DFT results

[r2SCAN] tetragonal LaCu2GeSi (I4mm): lattice parameter a = 4.179 Å, c = 10.04 Å
[r2SCAN] GaAl6P6As (R3m): lattice parameter a = 3.891 Å, c = 66.73 Å
[r2SCAN] Zr2SSe3, As substituting for Se (site 3 of 3) in a sheet, 1 in 18: lattice parameter a = 3.766 Å, lattice parameter b = 6.521 Å, distance between the outermost atomic planes = 3.203 Å, average distance from the dopant site to its 3 nearest neighbors = 2.667 Å, relative change in area per atom = -0.773 %
[HSE06] monoclinic Ca3N2 (C2/m): lattice parameter a = 14.94 Å, lattice parameter b = 3.772 Å, c = 9.298 Å, mass density = 2.867 g cm⁻³, ⟨dNN⟩ = 2.380 Å, lattice angle β of the conventional cell = 100.5 deg; vs measured: Ca3N2 (cubic, Ia-3): density = 2.63 g/cm³ (X-ray)
[r2SCAN] cubic NbVW2 (F-43m), iron at the tungsten position (next to 4 V and 4 W), 25% Fe-doped: lattice parameter a = 6.213 Å, average distance from the dopant site to its 8 nearest neighbors = 2.674 Å, relative change in volume per atom = -4.444 %
[r2SCAN] HMnOCl (Cmc21), Al substituting for Mn, 1 in 8: lattice parameter a = 3.431 Å, lattice parameter b = 6.017 Å, c = 10.30 Å, average distance from the dopant site to its 3 nearest neighbors = 1.866 Å, relative change in volume per atom = -1.886 %
[r2SCAN] tetragonal SrCo2Sb2 (I4/mmm): lattice parameter a = 4.382 Å, c = 11.02 Å, mass density = 7.048 g cm⁻³, ⟨dNN⟩ = 2.690 Å, separation of the closest pair of atoms = 2.495 Å
[HSE06] hexagonal Cd3S2Se (P63mc): lattice parameter a = 4.229 Å, c = 20.67 Å, mass density = 4.983 g cm⁻³, ⟨dNN⟩ = 2.569 Å, separation of the closest pair of atoms = 2.553 Å
[r2SCAN] Cs2ZnS2 (Ibam): lattice parameter a = 7.271 Å, lattice parameter b = 13.92 Å, c = 6.389 Å
[r2SCAN] triclinic La3Ag3In (P-1): lattice parameter a = 4.619 Å, lattice parameter b = 6.088 Å, c = 15.31 Å
[r2SCAN] MgMnCr4Se8 (I-4m2), Cd substituting for Cr, 1 in 8: lattice parameter a = 7.598 Å, c = 10.77 Å, average distance from the dopant site to its 6 nearest neighbors = 2.752 Å, relative change in volume per atom = 1.836 %
[r2SCAN] monoclinic NaCuMnSe2 (Cm), arsenic at the selenium position (next to 1 Cu and 3 Mn), 1/12 substitution: lattice parameter a = 7.073 Å, lattice parameter b = 4.070 Å, c = 7.198 Å, average distance from the dopant site to its 4 nearest neighbors = 2.482 Å, relative change in volume per atom = -0.216 %
[r2SCAN] hexagonal Zn4S3Se (P63mc), tellurium at the selenium position, 1/6 substitution: lattice parameter a = 3.871 Å, c = 25.34 Å, average distance from the dopant site to its 4 nearest neighbors = 2.560 Å, relative change in volume per atom = 1.070 %
[r2SCAN] φ-AgIn2 (I4/mcm) (remark: doubtful: the k-mesh, or the interpolation on it, may be too coarse): lattice parameter a = 6.853 Å, c = 5.735 Å; vs measured: a = 6.883, c = 5.615 Å (CuAl2 type)
[r2SCAN] trigonal HfNbMo2N4 (P3m1): lattice parameter a = 2.969 Å, c = 11.07 Å
[HSE06] monoclinic Ga3Al4BN8 (Cm), indium at the gallium position (site 2 of 2), 1/12 substitution: lattice parameter a = 9.932 Å, lattice parameter b = 6.159 Å, c = 7.283 Å, average distance from the dopant site to its 4 nearest neighbors = 2.074 Å, relative change in volume per atom = 1.039 %
[r2SCAN] hexagonal LaZnIn (P63mc), mercury at the indium position, 1/8 substitution: lattice parameter a = 4.761 Å, c = 7.872 Å, average distance from the dopant site to its 3 nearest neighbors = 2.801 Å, relative change in volume per atom = -0.173 %
[r2SCAN] Ga6AlP6As (R3m), Si substituting for Ga (site 3 of 6), 1 in 18: lattice parameter a = 3.880 Å, c = 66.31 Å, average distance from the dopant site to its 4 nearest neighbors = 2.312 Å, relative change in volume per atom = -0.337 %
[PBEsol] tetragonal Ti5Te4 (I4/m): lattice parameter a = 10.08 Å, c = 3.659 Å; vs measured: a = 10.164, c = 3.772 Å (tetragonal)
[r2SCAN] trigonal K4Zr5O12 (P-3m1), cesium at the potassium position (site 2 of 2), 1/8 substitution: lattice parameter a = 5.853 Å, c = 10.47 Å, average distance from the dopant site to its 9 nearest neighbors = 2.996 Å, relative change in volume per atom = 0.894 %
[HSE06] monoclinic Hg2Zn6SeS7 (Cm), two solute atoms near each other: lattice parameter a = 12.94 Å, lattice parameter b = 15.70 Å, c = 9.409 Å, d_min(Se–Se) = 3.899 Å
[r2SCAN] Zr5Al2Sn (Fmmm): lattice parameter a = 10.44 Å, lattice parameter b = 10.45 Å, c = 12.55 Å
[r2SCAN] Pt5Ag3 (Cmmm), Li substituting for Ag (next to 2 Ag and 10 Pt), 16.7% Li: lattice parameter a = 7.798 Å, lattice parameter b = 8.111 Å, c = 3.949 Å, average distance from the dopant site to its 12 nearest neighbors = 2.774 Å, relative change in volume per atom = -1.673 %
[PBEsol] cubic SrTiO3 (Pm-3m), P substituting for Ti, 1 in 8: lattice parameter a = 3.859 Å, average distance from the dopant site to its 6 nearest neighbors = 1.759 Å, relative change in volume per atom = -2.425 %
[r2SCAN] rutile-type IrO2, tellurium at the iridium position, 1/16 substitution: lattice parameter a = 4.508 Å, c = 3.165 Å, average distance from the dopant site to its 6 nearest neighbors = 1.977 Å, relative change in volume per atom = 1.002 %
[r2SCAN] HfGeO4 (C2/c): lattice parameter a = 6.852 Å, lattice parameter b = 10.47 Å, c = 4.845 Å
[r2SCAN] monoclinic CoNi7Si2Ge2 (Pm), aluminum at the silicon position (next to 10 Ni), 1/4 substitution: lattice parameter a = 5.010 Å, lattice parameter b = 3.723 Å, c = 7.151 Å, average distance from the dopant site to its 10 nearest neighbors = 2.459 Å, relative change in volume per atom = 0.339 %
[PBEsol] cubic Cs2NaYbCl6 (Fm-3m), calcium at the sodium position, 1/4 substitution (remark: doubtful): lattice parameter a = 10.63 Å, relative change in volume per atom = 0.752 %
[r2SCAN] triclinic NiSe2V2O10 (P-1): lattice parameter a = 4.856 Å, lattice parameter b = 6.299 Å, c = 6.534 Å
[PBEsol] Sc10In3Sb3 (P-62m): lattice parameter a = 8.342 Å, c = 5.992 Å
[r2SCAN] tetragonal Co2PtPd (P4/mmm): lattice parameter a = 2.662 Å, c = 14.95 Å, mass density = 13.14 g cm⁻³, ⟨dNN⟩ = 2.649 Å, separation of the closest pair of atoms = 2.646 Å
[r2SCAN] ZrPd2O6 (P-31m), Ir substituting for Pd, 1 in 6: lattice parameter a = 5.111 Å, c = 4.517 Å, average distance from the dopant site to its 6 nearest neighbors = 1.987 Å, relative change in volume per atom = 0.430 %